CH3OH adsorbed on Mo(110) precovered with 2.3 (EtCp) per nm², 1.75 nm² cell / rev-vdW-DF2 / maximum C-H bond length within the adsorbate: 1.11 Å / d(C–O) in the adsorbate: 1.43 Å / d(O–H) in the adsorbate: 0.99 Å